Calculated properties

[DFT-r2SCAN] rhombohedral Pd3Se2 (#155): a-axis length = 6.457 Å, cell parameter along the c axis = 7.852 Å, mass per unit volume = 8.384 g/cm^3, ⟨dNN⟩ = 2.544 Å
[DFT-PBEsol] tetragonal ordered In0.5Al0.5N (#115), at 1.5 GPa: a-axis length = 3.283 Å, cell parameter along the c axis = 4.684 Å, mass per unit volume = 5.584 g/cm^3, ⟨dNN⟩ = 1.969 Å, shortest In–neighbor distance in the first coordination shell = 2.129 Å, maximum distance from In to its first-shell neighbors = 2.129 Å
[r2SCAN+D3(BJ)] TaPt2SSe5 (P3m1), at 3 GPa: a-axis length = 3.597 Å, cell parameter along the c axis = 16.02 Å, mass per unit volume = 9.232 g/cm^3, ⟨dNN⟩ = 2.501 Å, shortest S–neighbor distance in the first coordination shell = 2.399 Å, maximum distance from S to its first-shell neighbors = 2.399 Å
[r2SCAN+D3(BJ)] rhombohedral nickel(II) telluride (#166), -2% uniaxial strain along [1-100]: a-axis length = 3.765 Å, cell parameter along the c axis = 19.95 Å, mass per unit volume = 7.477 g/cm^3, ⟨dNN⟩ = 2.460 Å, shortest Te–neighbor distance in the first coordination shell = 2.460 Å, maximum distance from Te to its first-shell neighbors = 2.523 Å [observed: unstrained NiTe (NiAs type, P63/mmc): density = 8.37 g/cm³ (X-ray density, X-ray powder diffraction)]